Calculated properties

* Al(MeCp)Cl2 adsorbed on Al-terminated D023-ZrAl3(110): detailed balance with unit sticking on rev-vdW-DF2 (remark: this method missed its lab check on binding energies) log10 of the desorption rate constant in s⁻¹ (200 °C) -7.1, log10 of the desorption rate constant in s⁻¹ (300 °C) -2.8, log10 of the desorption rate constant in s⁻¹ (400 °C) 0.2
* AlN (wurtzite), Li content 4.17% and Hf content 8.33% of cation sites, zero stress, one Al<sub>42</sub>Hf<sub>4</sub>Li<sub>2</sub>N<sub>48</sub> SQS supercell, coherent switching path through the planar layered-hexagonal structure: r2SCAN meta-GGA (remark: the same calculation in r2SCAN+rVV10 missed its lab check; real films switch at far lower fields) intrinsic coercive field from the path's steepest slope (forward) 23.4 MV/cm, intrinsic coercive field from the path's steepest slope (backward) 23.2 MV/cm
* fluorinated α-Al<sub>2</sub>O<sub>3</sub>(0001) with 15.3 F/nm², reaction Al* + 3 F* + 3 Hacnac(g) → Al vacancy + Al(acnac)3(g) + 3 HF(g) (acnac = 4-iminopent-2-en-2-olate) at a top Al atom (originally bonded to 3 O and 3 F), periodic surface cell, 1.37 nm² in area: r2SCAN+rVV10 (remark: this method missed its lab check on which materials etch) overall reaction energy per atom removed 4.43 eV
* extra Be atom in OSG (SiCOH) in which one quarter of the bridges are CH<sub>2</sub>, charge 0 e, most stable site in each amorphous cell, cell-averaged: DD-PBE0 on r2SCAN geometries (remark: not checked against measurements; the glass is a bond-switching model) solution energy (against a free Be atom) -2.77 eV
* 4H-SiC, O<sub>i</sub>–Sc<sub>Si</sub> complex, most stable geometry for each charge state: r2SCAN meta-GGA (remark: the spin is unsure; not checked against measurements) relaxation volume (charge +1, Fermi level at the valence band top) 18.0 Å³, relaxation volume (charge +1, Fermi level at the conduction band bottom) 18.3 Å³, slope of the formation energy with tensile biaxial strain in the (001) plane (charge +1, Fermi level at the valence band top) -695 meV/%, slope of the formation energy with tensile strain under uniaxial stress along [100] (charge +1, Fermi level at the valence band top, minimum over orientations) -325 meV/%, slope of the formation energy with tensile strain under uniaxial stress along [100] (charge +1, Fermi level at the valence band top, maximum over orientations) -184 meV/%
* bare Ni(111), etch step CH3Cl(g) → CH3 (on 3 Ni) + Cl (on 3 Ni) (CH3Cl breaking its C-Cl bond), 0.83 nm² cell: transition-state theory on r2SCAN+rVV10 (remark: not checked against measurements) log10 of the rate of crossing the barrier in s⁻¹ (from the gas at 1 Torr, per free site, 25 °C) 4.9, log10 of the rate of crossing the barrier in s⁻¹ (from the gas at 1 Torr, per free site, 250 °C) 4.1, log10 of the rate of crossing the barrier in s⁻¹ (from the gas at 1 Torr, per free site, 600 °C) 4.0, log10 of the rate constant of crossing the barrier in s⁻¹ (from the adsorbed state, 25 °C) 6.0, log10 of the rate constant of crossing the barrier in s⁻¹ (from the adsorbed state, 250 °C) 9.1, log10 of the rate constant of crossing the barrier in s⁻¹ (from the adsorbed state, 600 °C) 10.8
* amorphous indium zinc oxide with an atomic In:Zn ratio of 1:1, H atom (of a hydroxyl; nearest O at 0.991 and 1.66 Å; its O has Zn at 1.98 Å (which has 3 O), In at 2.30 Å (6 O), Zn at 2.40 Å (5 O)) at interstitial H (charge -1; as a hydroxyl; nearest metals Zn at 2.3 Å, In at 2.5 Å, Zn at 2.5 Å, Zn at 2.7 Å and In at 3.0 Å): HSE06 on r2SCAN geometries (remark: such values missed their lab check, which had only other elements; a learned potential made the glass; it may ionize in a larger cell; metals trap two of the electrons, and in HSE06 such forms are almost never as stable as charge +1; includes a lasting rearrangement of the glass) quadrupole coupling C_Q of ²H 0.211 MHz, field-gradient asymmetry η 0.13
* m-Hf<sub>0.5</sub>Zr<sub>0.5</sub>O<sub>2</sub> (011) slab in vacuum (P21/c, 8 cation layers), alternating Hf/Zr layers, coverage of 1 HCl per 38 Å² surface cell on each side: r2SCAN+rVV10 (remark: the same calculation in HSE06 missed its lab check; sensitive to the arrangement of H; the k-mesh can miss a band edge) ionisation energy (from the bulk band edge, face with the higher vacuum level) 8.03 eV, ionisation energy (from the bulk band edge, face with the lower vacuum level) 7.94 eV